Computed values

Compound; Symmetry; System; Functional; Remark; Result
orthorhombic titanium monosilicide; Pnma; Nb solute, chemical potentials bounded by the elemental phases or spontaneous vacancy formation, competing compounds not considered; RPBE on r2SCAN geometries; "not checked against measurements; this route is in doubt"; "activation energy for interstitial diffusion at equilibrium under Ti-rich conditions, referenced to the most stable site 6.20 eV; activation energy for interstitial diffusion at equilibrium under Si-rich conditions, referenced to the most stable site 7.68 eV"
AlN(10-10), with one NH2 on each top Al and one H on each top N; -; "F atom (in F5W; bonded to W; accepting an H bond from N) of reacted WF6 (split into F5H2NW (with NH2 from the slab, on N) and F (on Al)), coverage 1.08 per nm²"; HSE06 ΔSCF on r2SCAN+rVV10 geometries; "not checked against measurements; other products may be lower"; chemical shift ΔEb of the fluorine 1s binding energy relative to fluorine bonded to tungsten in WF₆ vapour -3.74 eV
glassy La₂Hf₂O₇; -; reaction Hf-O + HF → Hf-F + H-O of one molecule with one Hf-O bond, for one 2.03 Å Hf–O bond chosen for a low-energy transition state, attacked Hf bonded to 6 O, leaving O bonded to 1 Hf and 3 La at 87°, 95° and 96° to that bond; r2SCAN+rVV10; "this method missed its lab check on reaction energies; a learned potential made the glass; other bonds change too; the search is unsure in glasses with a metal; the molecule falls apart with no barrier; the attacked bond doesn't fully break; the energy may include a settling of the glass"; "reaction free energy (25 °C, 1 bar of each gas) -0.96 eV; reaction free energy (400 °C, 1 bar of each gas) -0.39 eV; reaction free energy (900 °C, 1 bar of each gas) 0.35 eV"
amorphous Ga-Zn-O with Ga:Zn = 1:1; -; "O atom (bonded to 2 Ga and 1 Zn; 3.60 Å from the defect) at an O vacancy with one H 2.2 Å away (charge -1; as H on metal; the missing O was bonded to 2 Ga and 2 Zn; the metals nearest to the vacant site are Ga at 1.4 Å, Ga at 1.6 Å, Zn at 2.1 Å, Zn at 2.6 Å and Zn at 2.7 Å)"; DFT (r2SCAN); "not checked against measurements; a learned potential made the glass; metals trap two of the electrons; without the cell's charged background, about 0.2 eV higher per unit of positive charge; with the core hole its sign may differ"; "initial-state O 1s core-level shift (CLS) from the mean O binding energy in the defect-free film -0.28 eV; initial-state O 1s core-level binding energy shift relative to the same atom in the defect-free structure 0.22 eV"
O interstitial in an amorphous In-Zn mixed oxide (In:Zn = 1:3 by moles of metal); -; charge -2, as an oxide ion, with O bonded to Zn at 1.92 Å, Zn at 1.97 Å, Zn at 2.01 Å, Zn at 2.40 Å; DFT (r2SCAN); a learned potential made the glass; "highest defect-mode frequency in the harmonic, fixed-host approximation 506 cm^-1; net charge on that O (Bader partitioning) -1.28 e"
unsupported (001) nanosheet comprising 6 cationic layers of orthorhombic Pca21-Hf₀.₅Zr₀.₅O₂; -; polar c axis, alternating Hf and Zr planes, 2 NH₃ adsorbed on each surface per 26 Å² cell, surfaces labeled by the as-cut polarization; r2SCAN+rVV10; "not checked against measurements; the lowest empty level may be a vacuum state; the film left that phase as it relaxed, and what it became depends on the search; sensitive to the arrangement of H; the k-mesh can miss a band edge"; "electron affinity E_vac − EC on the side with negative bound polarization charge 0.48 eV; computed energy gap (counting any surface states) 3.89 eV"
amorphous In-Ga-O with In:Ga = 1:1; -; "O atom (bonded to 1 In and 2 Ga; 2.68 Å from the defect) at interstitial H (charge -1; as H on metal; nearest metals Ga at 1.7 Å, Ga at 2.0 Å, In at 3.1 Å, In at 3.1 Å and In at 3.3 Å)"; HSE06 on r2SCAN geometries; "such values missed their lab check; a learned potential made the glass; usually not the lowest form at this charge"; C_Q(¹⁷O) 5.54 MHz
Si₃H₈* → SiH₃SiH₂SiH₂* + H* on I-precovered, Si-terminated TaSi₂(101̄2) (6.5 I/nm²); -; periodic surface cell of 1.53 square nanometres; rev-vdW-DF2; "not checked against measurements; the surface itself rearranges; an adsorbed state may be short-lived; it may split as it lands; the search may have missed a lower arrangement of the layer"; energy change of the surface reaction, each species adsorbed on its own 0.87 eV